| Formula | System | Theory | Remark | Result |
|---|---|---|---|---|
| Ru(0001), with a full layer of H in fcc hollows | C atom (in C8H22N2Si; bonded to 3 H and C; C-C 1.52 Å; one of 5 alike) of reacted SiH2(NHtBu)2 (turned into C8H23N2Si (with H from the slab, on Ru)), coverage 0.63 per nm² | r2SCAN ΔSCF on r2SCAN+rVV10 geometries | not checked against measurements; other products may be lower | initial-state part of the C 1s shift (relative to C bonded to 3 H and C in gaseous SiH2(NHtBu)2, after adding the adsorbate-free surface's work function) 1.76 eV |
| bare (100) face of TiN | C atom (in C9H24HfN3; bonded to 3 H and N; one of 3 alike) of the adsorbed product of the step Hf(NEtMe)4 → Hf(NEtMe)3* + NEtMe*, adsorbate coverage of 0.86 per nm² | r2SCAN ΔSCF on r2SCAN+rVV10 geometries | not checked against measurements; the product may have lower forms | initial-state part of the C 1s shift (relative to C bonded to 3 H and N in gaseous Hf(NEtMe)4, a mean over 4 such atoms, after adding the adsorbate-free surface's work function) 0.58 eV |